{"formula": "CuBrCl", "sg": "Cmc2_1, no. 36", "xc": "r2SCAN+rVV10", "magnetization M [Bohr magnetons per atom]": 0.00}
{"formula": "FeCe3Tl3Se8", "sg": "R-3m, no. 166", "xc": "r2SCAN+rVV10", "magnetization M [Bohr magnetons per atom]": 0.00}
{"formula": "Sc3PdO6", "sg": "R-3, no. 148", "xc": "r²SCAN", "magnetization M [Bohr magnetons per atom]": 0.00}
{"formula": "Ca2FeRhO6", "sg": "P21/c", "xc": "r2SCAN+U", "magnetization M [Bohr magnetons per atom]": 0.00}
{"formula": "SrCa3Mg", "sg": "Pm-3m", "xc": "r²SCAN", "magnetization M [Bohr magnetons per atom]": 0.07}
{"formula": "RhCu6Au2", "sg": "Amm2", "xc": "r²SCAN", "magnetization M [Bohr magnetons per atom]": 0.05}
{"formula": "Ru4MnHf3", "sg": "P4/mmm, no. 123", "xc": "r²SCAN", "magnetization M [Bohr magnetons per atom]": 0.00}
{"formula": "Np2UCs2Te6", "sg": "C2/m, no. 12", "xc": "r2SCAN+rVV10", "magnetization M [Bohr magnetons per atom]": 0.91}
{"formula": "AlW2V2", "sg": "C2/m, no. 12", "xc": "r²SCAN", "magnetization M [Bohr magnetons per atom]": 0.00}
{"formula": "Ag3IrI2F6", "sg": "C2/m", "xc": "r²SCAN", "magnetization M [Bohr magnetons per atom]": 0.00}
{"formula": "In8CoLi2", "sg": "P4/mmm, no. 123", "xc": "r²SCAN", "magnetization M [Bohr magnetons per atom]": 0.00}
{"formula": "Ti11SrO20", "sg": "P-1, no. 2", "xc": "r2SCAN+U", "magnetization M [Bohr magnetons per atom]": 0.00}
{"formula": "CoTl2Na2F6", "sg": "C2/m, no. 12", "xc": "r2SCAN+U", "magnetization M [Bohr magnetons per atom]": 0.27}
{"formula": "Co5Fe2Hf2", "sg": "Fmmm, no. 69", "xc": "r²SCAN", "magnetization M [Bohr magnetons per atom]": 1.27}
{"formula": "BiCoFeO5", "sg": "Pbam", "xc": "r2SCAN+U", "magnetization M [Bohr magnetons per atom]": 0.00}
{"formula": "Pt3NbLa2Si4", "sg": "P-4m2, no. 115", "xc": "r²SCAN", "magnetization M [Bohr magnetons per atom]": 0.00}
{"formula": "FeMn5Ti2B2", "sg": "P4/mbm, no. 127", "xc": "r²SCAN", "magnetization M [Bohr magnetons per atom]": 1.34}
{"formula": "V6O11", "sg": "Cmcm", "xc": "r2SCAN+U", "magnetization M [Bohr magnetons per atom]": 0.47}
{"formula": "Mg2LaCa", "sg": "P4/mmm, no. 123", "xc": "r²SCAN", "magnetization M [Bohr magnetons per atom]": 0.10}
{"formula": "ZrZnCsTe3", "sg": "P2_1/m, no. 11", "xc": "r2SCAN+rVV10", "magnetization M [Bohr magnetons per atom]": 0.00}
{"formula": "Sc2NaCs3Cl9", "sg": "P-3m1, no. 164", "xc": "r2SCAN+rVV10", "magnetization M [Bohr magnetons per atom]": 0.07}
{"formula": "FeLaC2", "sg": "Amm2, no. 38", "xc": "r²SCAN", "magnetization M [Bohr magnetons per atom]": 0.00}
{"formula": "PdCaBa2O6", "sg": "Fm-3m, no. 225", "xc": "r²SCAN", "magnetization M [Bohr magnetons per atom]": 0.20}
{"formula": "Sc3As", "sg": "Cmcm", "xc": "r²SCAN", "magnetization M [Bohr magnetons per atom]": 0.00}